At the DFT-r2SCAN level, AgZn6Al3 (P-3m1) shows an ε_2 at 0.5 eV excluding the intraband (Drude) term of 98, an ε_2 at 0.75 eV excluding the intraband (Drude) term of 92, an ε_2 at 1 eV excluding the intraband (Drude) term of 77, an ε_2 at 1.25 eV excluding the intraband (Drude) term of 62, an ε_2 at 1.5 eV excluding the intraband (Drude) term of 51 and an ε_2 at 2 eV excluding the intraband (Drude) term of 24. According to DFT-r2SCAN, Zr6PTe2 (P-62m) has an ε_2 at 3 eV excluding the intraband (Drude) term of 14 and an ε_2 at 5 eV excluding the intraband (Drude) term of 9.9. At the DFT-r2SCAN level, Y2Rh5InGe2 (P4/mbm) shows an ε_2 at 3 eV excluding the intraband (Drude) term of 10 and an ε_2 at 5 eV excluding the intraband (Drude) term of 8.9. At the DFT-r2SCAN level, NbWMo (Fmm2) shows an ε_2 at 0.5 eV excluding the intraband (Drude) term of 52, an ε_2 at 0.75 eV excluding the intraband (Drude) term of 45, an ε_2 at 1 eV excluding the intraband (Drude) term of 34, an ε_2 at 1.25 eV excluding the intraband (Drude) term of 34, an ε_2 at 1.5 eV excluding the intraband (Drude) term of 31 and an ε_2 at 2 eV excluding the intraband (Drude) term of 25. According to DFT-r2SCAN, Ca4Ag3In (Pmm2) has an ε_2 at 3 eV excluding the intraband (Drude) term of 3.4 and an ε_2 at 5 eV excluding the intraband (Drude) term of 3.6. According to DFT-r2SCAN, Mg8NiGa2 (C2/m) has an ε_2 at 3 eV excluding the intraband (Drude) term of 11 and an ε_2 at 5 eV excluding the intraband (Drude) term of 2.1. According to DFT-r2SCAN, Y2Mg3Ni2 (Cmmm) has an ε_2 at 0.5 eV excluding the intraband (Drude) term of 48, an ε_2 at 0.75 eV excluding the intraband (Drude) term of 47, an ε_2 at 1 eV excluding the intraband (Drude) term of 54, an ε_2 at 1.25 eV excluding the intraband (Drude) term of 35, an ε_2 at 1.5 eV excluding the intraband (Drude) term of 26 and an ε_2 at 2 eV excluding the intraband (Drude) term of 17. At the DFT-r2SCAN level, LaNi3Pd2 (P6/mmm) shows an ε_2 at 0.5 eV excluding the intraband (Drude) term of 44, an ε_2 at 0.75 eV excluding the intraband (Drude) term of 30, an ε_2 at 1 eV excluding the intraband (Drude) term of 37, an ε_2 at 1.25 eV excluding the intraband (Drude) term of 34, an ε_2 at 1.5 eV excluding the intraband (Drude) term of 31 and an ε_2 at 2 eV excluding the intraband (Drude) term of 22. At the DFT-r2SCAN level, TaIrGa (P-6m2) shows an ε_2 at 0.5 eV excluding the intraband (Drude) term of 19, an ε_2 at 0.75 eV excluding the intraband (Drude) term of 9.1, an ε_2 at 1 eV excluding the intraband (Drude) term of 3.3, an ε_2 at 1.25 eV excluding the intraband (Drude) term of 3.8, an ε_2 at 1.5 eV excluding the intraband (Drude) term of 8.7 and an ε_2 at 2 eV excluding the intraband (Drude) term of 10. According to DFT-r2SCAN, Mg3Pd2Pt (P-3m1) has an ε_2 at 0.5 eV excluding the intraband (Drude) term of 103, an ε_2 at 0.75 eV excluding the intraband (Drude) term of 28, an ε_2 at 1 eV excluding the intraband (Drude) term of 15, an ε_2 at 1.25 eV excluding the intraband (Drude) term of 10, an ε_2 at 1.5 eV excluding the intraband (Drude) term of 9.7 and an ε_2 at 2 eV excluding the intraband (Drude) term of 10. At the DFT-r2SCAN level, Y2RhIrGa2 (Pmc21) shows an ε_2 at 3 eV excluding the intraband (Drude) term of 13 and an ε_2 at 5 eV excluding the intraband (Drude) term of 7.8. At the DFT-r2SCAN level, Ba3In2Si4 (C2/m) shows an ε_2 at 0.5 eV excluding the intraband (Drude) term of 14, an ε_2 at 0.75 eV excluding the intraband (Drude) term of 11, an ε_2 at 1 eV excluding the intraband (Drude) term of 16, an ε_2 at 1.25 eV excluding the intraband (Drude) term of 13, an ε_2 at 1.5 eV excluding the intraband (Drude) term of 17 and an ε_2 at 2 eV excluding the intraband (Drude) term of 17. According to DFT-r2SCAN, TiCoCuIn (F-43m) has an ε_2 at 0.5 eV excluding the intraband (Drude) term of 54, an ε_2 at 0.75 eV excluding the intraband (Drude) term of 50, an ε_2 at 1 eV excluding the intraband (Drude) term of 37, an ε_2 at 1.25 eV excluding the intraband (Drude) term of 28, an ε_2 at 1.5 eV excluding the intraband (Drude) term of 24 and an ε_2 at 2 eV excluding the intraband (Drude) term of 14. According to DFT-r2SCAN, Pd8Pt2Sn (C2/m) has an ε_2 at 3 eV excluding the intraband (Drude) term of 10 and an ε_2 at 5 eV excluding the intraband (Drude) term of 4.9. At the DFT-r2SCAN level, Ca2IrGa6 (C2/m) shows an ε_2 at 3 eV excluding the intraband (Drude) term of 17 and an ε_2 at 5 eV excluding the intraband (Drude) term of 7.5. According to DFT-r2SCAN, Hf2Zn2Ga (C2/m) has an ε_2 at 0.5 eV excluding the intraband (Drude) term of 58, an ε_2 at 0.75 eV excluding the intraband (Drude) term of 47, an ε_2 at 1 eV excluding the intraband (Drude) term of 34, an ε_2 at 1.25 eV excluding the intraband (Drude) term of 29, an ε_2 at 1.5 eV excluding the intraband (Drude) term of 24 and an ε_2 at 2 eV excluding the intraband (Drude) term of 16. At the DFT-r2SCAN level, Zr2MoPd (P4/mmm) shows an ε_2 at 0.5 eV excluding the intraband (Drude) term of 70, an ε_2 at 0.75 eV excluding the intraband (Drude) term of 56, an ε_2 at 1 eV excluding the intraband (Drude) term of 38, an ε_2 at 1.25 eV excluding the intraband (Drude) term of 30, an ε_2 at 1.5 eV excluding the intraband (Drude) term of 27 and an ε_2 at 2 eV excluding the intraband (Drude) term of 25. At the DFT-r2SCAN level, PtGa2Al6 (Immm) shows an ε_2 at 3 eV excluding the intraband (Drude) term of 28 and an ε_2 at 5 eV excluding the intraband (Drude) term of 5.5. According to DFT-r2SCAN, Zr6RuRh5 (Cmmm) has an ε_2 at 0.5 eV excluding the intraband (Drude) term of 65, an ε_2 at 0.75 eV excluding the intraband (Drude) term of 31, an ε_2 at 1 eV excluding the intraband (Drude) term of 22, an ε_2 at 1.25 eV excluding the intraband (Drude) term of 19, an ε_2 at 1.5 eV excluding the intraband (Drude) term of 14 and an ε_2 at 2 eV excluding the intraband (Drude) term of 12. According to DFT-r2SCAN, Sr2Pt3ZnAl4 (P-4m2) has an ε_2 at 3 eV excluding the intraband (Drude) term of 4.4 and an ε_2 at 5 eV excluding the intraband (Drude) term of 6.0. At the DFT-r2SCAN level, Ti2Pd9In (P4/mmm) shows an ε_2 at 3 eV excluding the intraband (Drude) term of 22 and an ε_2 at 5 eV excluding the intraband (Drude) term of 6.1. According to r2SCAN+rVV10, AgSn4Se8 (R-3m) has an ε_2 at 0.5 eV excluding the intraband (Drude) term of 1.5, an ε_2 at 0.75 eV excluding the intraband (Drude) term of 8.2, an ε_2 at 1 eV excluding the intraband (Drude) term of 1.5, an ε_2 at 1.25 eV excluding the intraband (Drude) term of 1.9, an ε_2 at 1.5 eV excluding the intraband (Drude) term of 2.1 and an ε_2 at 2 eV excluding the intraband (Drude) term of 4.0. At the DFT-r2SCAN level, Y6GaSe5 (C2/m) shows an ε_2 at 3 eV excluding the intraband (Drude) term of 5.4 and an ε_2 at 5 eV excluding the intraband (Drude) term of 6.3. At the DFT-r2SCAN level, Au3Ga2Sn (Pmma) shows an ε_2 at 0.5 eV excluding the intraband (Drude) term of 105, an ε_2 at 0.75 eV excluding the intraband (Drude) term of 74, an ε_2 at 1 eV excluding the intraband (Drude) term of 46, an ε_2 at 1.25 eV excluding the intraband (Drude) term of 37, an ε_2 at 1.5 eV excluding the intraband (Drude) term of 27 and an ε_2 at 2 eV excluding the intraband (Drude) term of 22.